Computed values

Calculations on Al2Se2S (Imm2) (at 600 K) with r2SCAN+rVV10 yield a lattice thermal conductivity (a) of 8.7 W/(m K), a lattice thermal conductivity (b) of 4.7 W/(m K) and a lattice thermal conductivity (c) of 4.1 W/(m K).

Calculations on LaHfTaO6 (P-31c) (at 600 K) with r2SCAN yield a lattice thermal conductivity of 2.5 W/(m K), an isotopically pure lattice thermal conductivity of 2.5 W/(m K), a lattice thermal conductivity in 100 nm grains of 2.2 W/(m K), a lattice thermal diffusivity of 0.93 mm²/s, an isochoric heat capacity of 2.69 MJ/(m³ K) and a heat capacity weighted anharmonic linewidth percent of frequency of 5.2.

With r2SCAN+U, we obtain for YCrSeO6 (P-31c) (at 600 K) a lattice thermal conductivity of 6.1 W/(m K), an isotopically pure lattice thermal conductivity of 6.1 W/(m K), a lattice thermal conductivity in 100 nm grains of 4.9 W/(m K), a lattice thermal diffusivity of 1.9 mm²/s, an isochoric heat capacity of 3.29 MJ/(m³ K) and a heat capacity weighted anharmonic linewidth percent of frequency of 1.8.

Calculations on the palladium zirconium oxide Pd2ZrO6 (P-31m) (at 300 K) with r2SCAN yield a lattice thermal conductivity of 24 W/(m K), an isotopically pure lattice thermal conductivity of 24 W/(m K), a lattice thermal conductivity in 100 nm grains of 13 W/(m K), a lattice thermal diffusivity of 8.8 mm²/s, an isochoric heat capacity of 2.70 MJ/(m³ K) and a heat capacity weighted anharmonic linewidth percent of frequency of 0.66.

With r2SCAN, we obtain for the calcium hafnium oxide Ca4Hf4O11 (Pm) (at 600 K) a lattice thermal conductivity (a) of 2.2 W/(m K), a lattice thermal conductivity (b) of 1.8 W/(m K) and a lattice thermal conductivity (c) of 2.1 W/(m K).

With r2SCAN+rVV10, we obtain for the rubidium copper chloride Rb3Cu2Cl7 (Ccce) (at 300 K) a lattice thermal conductivity (a) of 0.64 W/(m K), a lattice thermal conductivity (b) of 0.55 W/(m K) and a lattice thermal conductivity (c) of 0.64 W/(m K).

Calculations on Mg2SiO4 (Cmc21) (at 600 K) with r2SCAN yield a lattice thermal conductivity of 5.4 W/(m K), an isotopically pure lattice thermal conductivity of 5.4 W/(m K), a lattice thermal conductivity in 100 nm grains of 4.8 W/(m K), a lattice thermal diffusivity of 1.3 mm²/s, an isochoric heat capacity of 4.27 MJ/(m³ K) and a heat capacity weighted anharmonic linewidth percent of frequency of 5.3.

Calculations on Ta6S (P-1) (at 300 K) with r2SCAN (remark: metallic, and in good metals electrons carry most of the heat; the lattice part leaves out scattering by electrons, so may be too high) yield a lattice thermal conductivity of 7.0 W/(m K), an isotopically pure lattice thermal conductivity of 7.0 W/(m K), a lattice thermal conductivity in 100 nm grains of 4.1 W/(m K), a lattice thermal diffusivity of 3.1 mm²/s, an isochoric heat capacity of 2.23 MJ/(m³ K) and a heat capacity weighted anharmonic linewidth percent of frequency of 0.71.

Calculations on Zn2SnTe4 (P-42m) (at 300 K) with r2SCAN+rVV10 yield a lattice thermal conductivity (a) of 4.6 W/(m K), a lattice thermal conductivity (b) of 4.6 W/(m K) and a lattice thermal conductivity (c) of 5.3 W/(m K).

With r2SCAN, we obtain for Al2SiS (I-42d) (at 300 K) a lattice thermal conductivity (a) of 24 W/(m K), a lattice thermal conductivity (b) of 24 W/(m K) and a lattice thermal conductivity (c) of 24 W/(m K).

Calculations on the niobium selenide NbSe3 (P21/m) (at 600 K) with r2SCAN+rVV10 (remark: metallic, and in good metals electrons carry most of the heat; by PBEsol, their part is 2.9 W/(m K) at 300 K; the lattice part leaves out scattering by electrons, so may be too high) yield a lattice thermal conductivity (a) of 0.62 W/(m K), a lattice thermal conductivity (b) of 4.3 W/(m K) and a lattice thermal conductivity (c) of 1.1 W/(m K).

With r2SCAN, we obtain for the silver zinc gallium sulfide AgZn2GaS4 (I-42m) (at 300 K) a lattice thermal conductivity (a) of 4.8 W/(m K), a lattice thermal conductivity (b) of 4.8 W/(m K) and a lattice thermal conductivity (c) of 4.2 W/(m K).